DFT results

Calculations on Ge2HgS2Te (P-3m1) with DFT-r2SCAN yield a volume of 22.3 Å³/atom.
With DFT-r2SCAN, we obtain for Ga2CuTe4 (Aem2) a volume of 29.4 Å³/atom.
With PET-OMat-S (machine-learned potential), we obtain for Co2Li5S4Br (Imm2) (remark: without LO-TO splitting) a highest zone-center phonon frequency of 335 cm-1.
With LMBJ, we obtain for Hg2BeSSe2 (Imm2) a hole mass (harmonic mean over directions) of 0.281 m_e.